First-principles data

Formula & Space group & Case & Method & Remark & Result \\
\hline
Ni₃Co₅Nb₄ & Pm, no. 6 & - & DFT (PBEsol) & - & average DOS within approximately ±0.4 eV of the Fermi level 1.422 states/eV per atom \\
NaRuO3 & R-3c & - & optB86b-vdW & not the ground state & average DOS within approximately ±0.4 eV of the Fermi level 0.734 states/eV per atom; spin polarization ratio near the Fermi energy 6.82 %; largest single-site spin moment (m_max) 0.410 Bohr magnetons \\
NiPtMo₄ & Pm, no. 6 & on the lattice of Ru4PtNi & HSE06 hybrid DFT & - & average DOS within approximately ±0.4 eV of the Fermi level 0.592 states/eV per atom \\
Sc3CrN4 & P2/c & - & DFT (PBEsol) & not the ground state & average DOS within approximately ±0.4 eV of the Fermi level 0.234 states/eV per atom; spin polarization ratio near the Fermi energy 58.22 %; largest single-site spin moment (m_max) 2.396 Bohr magnetons \\